{"formula": "Fm-3m GeTe(110) on I-42d ZnSnAs2(110)", "xc": "r²SCAN+rVV10 with HSE06 band edges", "VBO (GeTe − ZnSnAs2) [eV]": 0.60, "CBO (GeTe − ZnSnAs2) [eV]": 0.24}
{"formula": "tetragonal ZnSnAs2(110)/cubic GaSb(110) interface", "xc": "r²SCAN+rVV10 with HSE06 band edges", "remark": "not checked against measurements", "VBO (ZnSnAs2 − GaSb) [eV]": -0.47, "CBO (ZnSnAs2 − GaSb) [eV]": -0.44}
{"formula": "perovskite LaLuO3(111)/hexagonal AlN(10-10) interface", "xc": "r²SCAN+rVV10 with HSE06 band edges", "VBO (LaLuO3 − AlN) [eV]": -0.34, "CBO (LaLuO3 − AlN) [eV]": 0.57}
{"formula": "cubic GaN(110)/orthorhombic Zn2SnO4(100) [spinel (110)] interface", "xc": "r²SCAN+rVV10 with HSE06 band edges", "VBO (GaN − Zn2SnO4) [eV]": 0.37, "CBO (GaN − Zn2SnO4) [eV]": 0.56}
{"formula": "I-4 ZnAl2Se4(001) on P4/nmm AgLaOS(001)", "xc": "r²SCAN+rVV10 with HSE06 band edges", "VBO (ZnAl2Se4 − AgLaOS) [eV]": -0.50, "CBO (ZnAl2Se4 − AgLaOS) [eV]": 0.33}
{"formula": "tetragonal ZnGeP2(110)/cubic GaP(110) interface", "xc": "r²SCAN+rVV10 with HSE06 band edges", "remark": "not checked against measurements", "VBO (ZnGeP2 − GaP) [eV]": 0.10, "CBO (ZnGeP2 − GaP) [eV]": -0.24}
{"formula": "cubic BAs(110)/cubic BeS(110) interface", "xc": "r²SCAN+rVV10 with dielectric-dependent hybrid r²SCAN band edges", "VBO (BAs − BeS) [eV]": 2.88}
{"formula": "tetragonal AgGaS2(103)/tetragonal AgAlSe2(103) interface", "xc": "HSE06", "remark": "not checked against measurements", "VBO (AgGaS2 − AgAlSe2) [eV]": -0.16, "CBO (AgGaS2 − AgAlSe2) [eV]": -0.20}